Simulation summary

compound  space group  functional  formation energy [eV/atom]
Sn12EuK10  I-43m  PBE+U  -0.35
GaCo3Ho3  Cmcm  DFT-PBE  -0.37
InOH  Fddd  SevenNet-0+D3(BJ) (machine-learned potential)  -0.78
Al2NaKTe4  I422  vdW-DF-cx  -0.78